amorphous multicomponent oxide with In, Ga and Zn cations in a mole ratio of 1:4:1, Ga atom (bonded to 5 O at 1.86 to 2.04 Å) (the higher in coupling of 2 such), non-defective cell, melt-quench realization 4
functional: r²SCAN with semicore states
remark: such values missed their lab check; a learned potential made the glass
nuclear quadrupole coupling constant C_Q of ⁷¹Ga: 24.0 MHz